Simulation summary

[SevenNet-0 (machine-learned potential)] platinum copper arsenide (Pt₆Cu₅As) (space group Immm): bulk modulus = 182 GPa
[hybrid DFT (HSE06)] Ba₂MgAgAl₄ intermetallic (space group C2/m): bulk modulus = 38 GPa